Relaxed structures from a DFT study of Pd on Mg's site in MgO (Fm-3m)

They can include metastable forms, forms that only their symmetry keeps from distorting, and reference structures, such as a clean host or a free molecule. Many lattices were held, and may come from another functional. Learned potentials proposed many of the starting structures, and made any amorphous part.

A supercell with the defect (79 Mg, 80 O and 1 Pd atoms, net moment 2 μB), relaxed in HSE06:
160
Lattice="4.2038 8.4076 -8.4076 8.4076 8.4076 4.2038 8.4076 -8.4076 4.2038" pbc="T T T"
Mg 4.204 6.298 -6.298
O 6.302 6.309 -6.309
Mg 6.313 8.408 -6.298
O 8.416 8.408 -6.299
O 8.398 2.108 -4.205
Mg 10.502 2.11 -4.204
O 2.102 4.204 -4.204
Mg 4.202 4.202 -4.201
O 6.304 4.206 -4.204
Mg 8.404 4.206 -4.205
O 10.503 4.213 -4.204
O 4.203 6.299 -4.195
Mg 6.304 6.306 -4.202
O 8.405 6.306 -4.205
Mg 10.506 6.309 -4.204
O 6.31 8.408 -4.195
Mg 8.408 8.408 -4.203
O 10.51 8.408 -4.202
O 8.405 10.509 -4.205
Mg 10.506 10.507 -4.204
O 10.503 12.602 -4.204
Mg 6.306 0 -2.102
O 8.399 0 -2.097
Mg 10.502 0 -2.095
O 2.098 2.099 -2.098
Mg 4.206 2.102 -2.1
O 6.306 2.103 -2.102
Mg 8.406 2.101 -2.104
O 10.513 2.098 -2.106
Mg 12.611 2.11 -2.094
O 14.709 2.099 -2.105
O 4.203 4.202 -2.1
Mg 6.306 4.204 -2.102
O 8.408 4.202 -2.104
Mg 10.51 4.206 -2.103
O 12.611 4.213 -2.096
Mg 14.712 4.206 -2.102
O 6.306 6.304 -2.102
Mg 8.408 6.302 -2.105
O 10.509 6.307 -2.103
Mg 12.611 6.309 -2.098
O 14.711 6.307 -2.102
Mg 16.813 6.306 -2.101
Mg 6.306 8.408 -2.102
O 8.409 8.408 -2.106
Mg 10.513 8.408 -2.104
O 12.613 8.408 -2.103
Mg 14.711 8.408 -2.105
Mg 8.408 10.514 -2.105
O 10.509 10.508 -2.103
Mg 12.611 10.507 -2.098
O 14.712 10.508 -2.102
Mg 16.813 10.509 -2.101
Mg 10.51 12.609 -2.103
O 12.611 12.602 -2.096
Mg 14.712 12.609 -2.102
O 12.611 0 -2.005
Mg 6.309 -2.106 0
O 8.408 -2.101 -0.003
Mg 10.51 -2.101 0.002
Pd 0 0 0
O 2.199 0 0
Mg 4.235 0 0.002
O 6.31 0 0.002
Mg 8.406 0 0
O 10.503 0 0.008
Mg 12.61 0 0.031
Mg 2.11 2.11 0
O 4.213 2.108 0.001
Mg 6.309 2.106 0
O 8.409 2.101 -0.003
Mg 10.51 2.102 0.002
O 12.61 2.108 0.009
Mg 14.711 2.101 0.002
Mg 4.207 4.206 0.001
O 6.307 4.206 0
Mg 8.409 4.202 -0.003
O 10.509 4.204 0
Mg 12.61 4.206 0.003
O 14.711 4.202 -0.001
Mg 16.812 4.202 -0.001
Mg 6.308 6.306 -0.002
O 8.409 6.299 -0.009
Mg 10.509 6.306 -0.002
O 12.61 6.306 0.003
Mg 14.71 6.302 0
O 16.806 6.299 -0.001
Mg 18.909 6.298 0
Mg 8.409 8.408 -0.032
O 10.516 8.408 -0.008
Mg 12.613 8.408 0
O 14.709 8.408 -0.002
Mg 16.784 8.408 -0.002
O 18.82 8.408 -0.001
Mg 10.509 10.509 -0.002
O 12.61 10.509 0.003
Mg 14.71 10.513 0
O 8.408 8.408 2.005
O 4.204 -4.204 2.102
Mg 6.307 -4.201 2.103
O 8.408 -4.195 2.096
Mg 10.509 -4.201 2.103
Mg 4.206 -2.102 2.101
O 6.307 -2.101 2.102
Mg 8.408 -2.099 2.098
O 10.509 -2.101 2.103
Mg 12.611 -2.106 2.106
Mg 6.308 0 2.105
O 8.406 0 2.103
Mg 10.506 0 2.104
O 12.61 0 2.106
Mg 4.206 2.101 2.101
O 6.307 2.101 2.102
Mg 8.408 2.099 2.098
O 10.509 2.101 2.103
Mg 12.611 2.106 2.105
O 14.713 2.103 2.102
O 4.204 4.204 2.102
Mg 6.307 4.202 2.103
O 8.408 4.195 2.096
Mg 10.509 4.201 2.103
O 12.611 4.206 2.104
Mg 14.713 4.204 2.102
O 16.816 4.206 2.1
O 6.31 6.309 2.105
Mg 8.408 6.298 2.094
O 10.506 6.309 2.106
Mg 12.613 6.306 2.104
O 14.713 6.304 2.102
Mg 16.813 6.306 2.1
O 18.921 6.309 2.098
Mg 10.517 8.408 2.095
O 12.62 8.408 2.097
O 8.408 -6.208 4.204
Mg 8.408 -4.172 4.204
O 10.516 -4.195 4.204
O 8.408 -2.096 4.204
Mg 10.513 -2.099 4.204
O 12.614 -2.101 4.205
Mg 8.408 0 4.204
O 10.509 0 4.202
Mg 12.611 0 4.203
O 14.709 0 4.195
O 8.408 2.096 4.204
Mg 10.513 2.099 4.204
O 12.614 2.101 4.205
Mg 14.716 2.101 4.202
O 16.816 2.108 4.195
Mg 8.408 4.172 4.204
O 10.516 4.195 4.204
Mg 12.614 4.202 4.205
O 14.715 4.202 4.204
Mg 16.817 4.206 4.201
O 8.408 6.208 4.204
Mg 10.517 6.298 4.204
O 12.62 6.299 4.205
O 12.603 0 6.299
Mg 14.706 0 6.298
O 14.717 2.099 6.309
Mg 16.816 2.11 6.298
